Within HSE, substitutional bromine on the selenium site (site 1 of 2) in MgAg2SiSSe3 (space group Cm) (1-in-12 replacement) is found to have a lattice parameter a of 8.188 Å, a b lattice parameter of 8.055 Å, a unit-cell parameter c of 7.209 Å, a mean dopant–nearest-neighbour distance of 2.490 Å and a relative change in mean atomic volume of 1.798 %.
Substitutional calcium on the lanthanum site in LaCuO3 (space group Ama2) (1-in-8 replacement) was studied in r²SCAN, where its lattice parameter a equals 5.392 Å, its b lattice parameter equals 12.74 Å, its unit-cell parameter c equals 4.014 Å, its mean distance between the dopant and its 8 nearest neighbours equals 2.475 Å and its relative change in mean atomic volume equals -0.840 %.
In experiments on UNi2 (P63/mmc), a = 4.97, c = 8.25 Å (MgZn2 type (C14)). Within GGA-PBEsol, MgZn2-type UNi2 is found to have a lattice parameter a of 4.841 Å and a unit-cell parameter c of 8.126 Å.
Within r²SCAN, Sc substituting for Nb in Nb3Cr3C (space group Fd-3m) (1 in 12) is found to have a lattice parameter a of 11.52 Å, a mean distance between the dopant and its 2 nearest neighbours of 2.221 Å and a relative change in mean atomic volume of 0.541 %.
Within r²SCAN, Ni5Al (space group P-62m) is found to have a lattice parameter a of 4.313 Å, a unit-cell parameter c of 4.035 Å, a theoretical density of 8.187 g cm⁻³, a nearest-neighbor distance averaged over all atoms of 2.465 Å and a closest atom–atom distance of 2.455 Å.
TaWCo3Ni3 (space group Amm2) was studied in r²SCAN, where its lattice parameter a equals 4.121 Å, its b lattice parameter equals 5.110 Å, its unit-cell parameter c equals 8.786 Å, its theoretical density equals 12.88 g cm⁻³, its nearest-neighbor distance averaged over all atoms equals 2.475 Å and its mean interatomic distance between tantalum and its 12 nearest neighbouring atoms equals 2.556 Å.
Within r²SCAN, ZrTiAs2TeSe (space group Imm2) is found to have a lattice parameter a of 3.619 Å, a b lattice parameter of 5.291 Å, a unit-cell parameter c of 12.93 Å, a theoretical density of 6.647 g cm⁻³, a nearest-neighbor distance averaged over all atoms of 2.703 Å and a mean interatomic distance between tellurium and its 4 nearest neighbouring atoms of 2.837 Å.
ScMnRuSi2 (space group I-4m2) was studied in r²SCAN, where its lattice parameter a equals 3.879 Å, its unit-cell parameter c equals 10.18 Å, its theoretical density equals 5.574 g cm⁻³, its nearest-neighbor distance averaged over all atoms equals 2.485 Å and its mean interatomic distance between scandium and its 16 nearest neighbouring atoms equals 3.091 Å.
Substitutional molybdenum on the chromium site in CaCrNiAs2 (space group I-4m2) (1-in-5 replacement) was studied in r²SCAN (remark: doubtful), where its lattice parameter a equals 3.892 Å, its unit-cell parameter c equals 12.20 Å, its mean distance between the dopant and its 4 nearest neighbours equals 2.405 Å and its relative change in mean atomic volume equals 1.064 %.
Within r²SCAN, LaCu10In (space group Pmmm) is found to have a lattice parameter a of 4.099 Å, a b lattice parameter of 4.960 Å and a unit-cell parameter c of 8.643 Å.
Substitutional hafnium on the titanium site in corundum-type Ti2O3 (1-in-16 replacement) was studied in r²SCAN, where its lattice parameter a equals 5.118 Å, its unit-cell parameter c equals 13.84 Å, its mean distance between the dopant and its 6 nearest neighbours equals 2.088 Å and its relative change in mean atomic volume equals 1.478 %.
Within r²SCAN, BSiGeAs (space group P-4) is found to have a lattice parameter a of 5.166 Å, a unit-cell parameter c of 10.21 Å, a theoretical density of 4.547 g cm⁻³, a nearest-neighbor distance averaged over all atoms of 2.144 Å and a mean interatomic distance between arsenic and its 4 nearest neighbouring atoms of 2.427 Å.